formula & system & method & remark & dissociation energy at 0 K [eV] \\
\hline
gas-phase dissociation AlMe2(NEtMe)⁻ → AlMe2⁻ + NEtMe & - & ωB97M-V//ωB97X-D3(BJ) & not checked against measurements; the ion is at best metastable & 2.88 \\
the gas-phase dissociation CrS3⁺ (rearranged) → CrS2⁺ (rearranged) + S & - & ωB97M-V//ωB97X-D3(BJ) & not checked against measurements; unsure, as CCSD(T) disagrees; spin-contaminated & 2.12 \\
the gas-phase dissociation AlCl2(OtBu)⁻ → AlCl(OtBu) + Cl⁻ & - & ωB97M-V//ωB97X-D3(BJ) & not checked against measurements & 2.33 \\
the gas-phase dissociation GeCl2(NHMe2)⁺ → GeCl2⁺ + HNMe2 & - & ωB97M-V//ωB97X-D3(BJ) & not checked against measurements & 2.90 \\
gas-phase dissociation PH2(OEt)⁺ → PH2⁺ + OEt & - & ωB97M-V//ωB97X-D3(BJ) & not checked against measurements; a structure keeps a stray imaginary mode & 4.29 \\
gas-phase dissociation GaMe2F⁻ → GaMe2 + F⁻ & - & ωB97M-V//ωB97X-D3(BJ) & not checked against measurements & 2.63 \\
dissociation of rearranged CF3CH2⁺ into CF3CH and H⁺ in the gas phase & parent molecule: 2,2,2-trifluoroethyl radical & ωB97M-V//ωB97X-D3(BJ) & not checked against measurements & 9.38 \\
gas-phase reaction TeOBr2⁻ → TeBr2⁻ + O & - & ωB97M-V//ωB97X-D3(BJ) & not checked against measurements & 3.55 \\